Computed values

r²SCAN+rVV10 run on HfZrTa2Se8 [Cm], W substituting for Ta (site 2 of 2), 1 in 4 finished: substitution energy = 1.8 eV
r²SCAN run on Rh2PtAl4 [C2/m] finished: volume = 15 Å³/atom
r²SCAN run on Ta6CoC3S6 [C2/m], neutral Ta vacancy (VTa) (6-fold site), 32-site supercell finished: density of states within about 0.4 eV of the Fermi level = 0.347 states/eV per atom, spin polarisation near the Fermi level = -5.92 %, net spin moment of the cell = 4.089 μB, largest spin moment on one atom = 1.960 μB
GGA-PBEsol run on Cs2OsO4 [I-42m] (remark: doubtful: two programs disagree under PBEsol) finished: mean electron mass = 2.99 m_e
GGA-PBEsol run on CaLa2Ir [R-3m] finished: bulk modulus = 23 GPa
HSE run on Mg4Sn3 [Immm], (110)-oriented surface, 7.9 Å thin film finished: work function = 3.8 eV
WC run on CoPt2Pd [R-3m], (11-20) surface, 5.4 Å film finished: net moment = 0.8 μB/atom
GGA-PBEsol run on Bi8S9O3 [P1] finished: volume = 24 Å³/atom
HSE run on ThOsSi3 [I4mm], (100) surface, 10.5 Å film finished: work function = 4.2 eV
DFT-LDA run on Hf3TaRh2 [P4/mmm], (110)-oriented surface, 9.2 Å thin film finished: density of states within about 0.2 eV of the Fermi level = 0.809 states/eV per atom
HSEsol+SOC run on Mg6Y3ScCo4 [Cm] finished: density of states within about 0.4 eV of the Fermi level = 0.415 states/eV per atom
r²SCAN+SOC run on Sc3RhIn3Sn2 [P-62m] (remark: doubtful: it includes the strain energy of another functional's geometry) finished: energy of formation = -0.6 eV/atom
EAM (force field) run on TiTa [P4/mmm] finished: volume = 18 Å³/atom
r²SCAN+SOC run on Ba2P [Fd-3m] finished: volume = 50 Å³/atom
WC run on Sc2TiZnN [P4/mmm] finished: density of states within about 0.4 eV of the Fermi level = 0.604 states/eV per atom
GGA-PBEsol run on Sc2GeTe4 [I-4m2], (100)-oriented surface, 5.8 Å thin film finished: surface energy = 0.3 J/m2
HSE run on HfZrCTe [P-3m1], (11-20)-oriented surface, 7.0 Å thin film finished: calculated band gap = 0.0 eV
SevenNet-l3i5 (machine-learned potential) run on RbNaMgO2 [C2/c], (001)-oriented surface, 9.3 Å thin film finished: surface energy = 0.6 J/m2
GGA-PBEsol run on HfAgZn [I4mm], neutral H interstitial defect (H_i), pure-element reservoirs, 27-atom supercell finished: defect formation energy = -0.4 eV
MACE-MPA-0 (machine-learned potential) run on AcZnPO [R-3m], neutral O interstitial, 32-atom cell, from the pure elements (remark: doubtful) finished: defect formation energy = -2.5 eV
HSEsol run on CaCo2Si2 [I4/mmm], (100)-oriented surface, 5.8 Å thin film (remark: doubtful: it includes the strain energy of another functional's geometry) finished: surface energy = 2.2 J/m2
r²SCAN run on Rh4Al [I4/m], (110)-oriented surface, 4.2 Å thin film finished: surface energy = 2.6 J/m2
GGA-PBEsol run on Ca2Pd4AgSb3 [P-4m2], In substituting for Pd (site 1 of 3), 25% In finished: density of states within about 0.4 eV of the Fermi level = 0.355 states/eV per atom
BEEF-vdW run on Pt4Ni [I4/m], (110)-oriented surface, 4.3 Å thin film finished: density of states within about 0.2 eV of the Fermi level = 1.739 states/eV per atom, spin polarisation near the Fermi level = -38.49 %, largest spin moment on one atom = 0.833 μB
r²SCAN+SOC run on Ni3Bi2Se2 [I213], S on the Se site (SSe), 1/8 substitution finished: density of states within about 0.4 eV of the Fermi level = 0.391 states/eV per atom
PET-OMat-S (machine-learned potential) run on Hf5ZrCo4 [P4/mmm] finished: shear modulus (Hill average) = 52.70 GPa, Young's modulus (Hill average) = 139.9 GPa, elastic constant C11 = 217.5 GPa, elastic constant C12 = 101.1 GPa, elastic constant C13 = 99.13 GPa, elastic constant C33 = 187.4 GPa
SevenNet-0 (machine-learned potential) run on Al5PNAsSb2 [Cm] finished: volume = 22 Å³/atom
GAM run on Ca2PbBr6, neutral Br vacancy (VBr) (next to 1 Ca and 2 Pb) in a sheet, 27-site supercell (remark: doubtful) finished: ionization energy = 4.7 eV
PBEsol+DMFT run on L12 CoPt3, Sn on the Pt site (SnPt), 1/24 substitution finished: largest lasting moment of a d shell in the paramagnet = 1.656 μB, largest instantaneous moment of a d shell = 1.928 μB
r²SCAN run on CuSi2P3 [Cc], As on the P site (AsP) (site 2 of 3), 1/18 substitution finished: lattice constant a = 6.398 Å, lattice constant b = 11.13 Å, lattice constant c = 6.404 Å, mean distance from the doped site to its 4 nearest neighbours = 2.368 Å, change in volume per atom = 0.755 %
WC run on Pb5SnS4Se2 [P-3m1], (10-10)-oriented surface, 3.6 Å thin film (remark: doubtful: it includes the strain energy of another functional's geometry) finished: surface energy = 0.6 J/m2
GGA-PBEsol run on Mn2Fe2Co3 [Imm2], (100)-oriented surface, 3.6 Å thin film (remark: doubtful) finished: work function = 4.3 eV